{"compound": "Ca₂MnTa₂O₈", "space_group": "C2/c, No. 15", "method": "r2SCAN+U", "largest spin moment within a sphere [μB]": 4.23}
{"compound": "NdBr₂F", "space_group": "R3m, No. 160", "method": "hybrid DFT (HSE06)", "remark": "4f levels left out", "theoretical band gap [eV]": 4.76}
{"compound": "TiNi₆Al₃", "space_group": "P2₁/m, No. 11", "method": "DFT (r2SCAN)", "electrons per atom (filled shells, Ti 3d)": 2.9, "band centre from the Fermi level (filled shells, Ti 3d) [eV]": -2.62, "electrons per atom (filled shells, Ni 3d)": 8.9, "band centre from the Fermi level (filled shells, Ni 3d) [eV]": -2.35, "electrons per atom (filled shells, Al 3p)": 2.5, "band centre from the Fermi level (filled shells, Al 3p) [eV]": -4.48}
{"compound": "Ca₈Ir₂Cu", "space_group": "Cm, No. 8", "method": "DFT (r2SCAN)", "elastic constant (C46) [GPa]": 0.6}
{"compound": "Pt₅B₂", "space_group": "C2/c, No. 15", "method": "DFT (r2SCAN)", "elastic constant (C11) [GPa]": 286, "elastic constant (C12) [GPa]": 241, "elastic constant (C13) [GPa]": 203, "elastic constant (C22) [GPa]": 285, "elastic constant (C23) [GPa]": 241, "elastic constant (C33) [GPa]": 264}
{"compound": "calcium bismuth titanate (CaBi₄Ti₄O₁₅)", "space_group": "Cmc2₁, No. 36", "method": "DFT (r2SCAN)", "formation energy [eV/atom]": -2.54}
{"compound": "Ba₂Mg₂MnF₁₀", "space_group": "C2/m, No. 12", "method": "r2SCAN+U", "effective density of valence states at 300 K [per cm³]": 6.7e+20, "distance to the next valence band of its spin [eV]": 0.22, "distance to the valence top of the other spin [eV]": 2.66}
{"compound": "Pd8Au2Te", "space_group": "Immm", "method": "DFT (r2SCAN)", "plasma frequency [eV]": 3.96, "rms Fermi velocity [×10⁵ m/s]": 4.70, "resistivity times mean free path [×10⁻¹⁶ Ω m²]": 16.1, "lowest plasma frequency [eV]": 3.46, "highest plasma frequency [eV]": 4.27, "resistivity times mean free path along best axis [×10⁻¹⁶ Ω m²]": 15.3}